CaOBr, Te$_\text{Br}$ in a sheet, 1 of 8 replaced
functional: HISS
remark: doubtful
CBM depth below vacuum: 5.73 eV

RhNiAl2 (space group P4/mmm)
functional: r2SCAN
formation energy from the elements: -0.87 eV per atom

Ba4Ag2N (space group P21/m), (010) surface, 11.5 Å film
functional: MS-PBEl
remark: doubtful: it includes the strain energy of another functional's geometry
γ$_{surf}$: 0.28 J m⁻²

AgCuHgSiS$_{4}$ (space group I$\bar{4}$, no. 82), Se$_\text{S}$, 1 of 16 replaced
functional: r2SCAN
substitutional energy: 0.32 eV